First-principles data

- aminated monoclinic HfO2(001), with 3.8 bridging NH2 and 3.8 bridging OH per nm², reaction N-H* + ZnEt2 → N-ZnEt* + C2H6 (first ligand exchange), in-plane supercell area of 1.06 nm²: transition-state theory on rev-vdW-DF2//r²SCAN+rVV10 (remark: r2SCAN+rVV10 missed its lab check on barriers) log10(k_f/s⁻¹) at 300 °C starting from the adsorbed pre-reaction complex 2.5, log10(k_f/s⁻¹) at 400 °C starting from the adsorbed pre-reaction complex 4.2